compound	case	functional	remark	isotropic HFCC of ²⁹Si [MHz]	A$_{dip}$(²⁹Si) (A∥ = A$_{iso}$ + 2A_dip) [MHz]
Si-I	aluminum in an interstitial position ($\mathrm{Al_{i}}$), charge +2, spin 1/2, about Td symmetry, nucleus: Si with 4 Si at 2.35 to 2.36 Å, 4.73 Å from the atom with the most spin, mean of 4 alike	PBEsol on HSE06 geometries	another electronic state than HSE06's; not a gapped ground state in this method; the isotropic part lacks core polarization	0.17	0.00
4H-SiC	vacancy-vacancy pair ($\mathrm{v_{C}}$–$\mathrm{v_{C}}$), 4H polytype, charge +1, spin 1/2, on the hexagonal site of C and the quasi-cubic site of C, about Cs symmetry, nucleus: Si with 3 C at 1.87 to 1.91 Å and 1 Si at 2.62 Å, with the most spin, mean of 2 alike	PBEsol on HSE06 geometries	the isotropic part lacks core polarization	-196	-26.6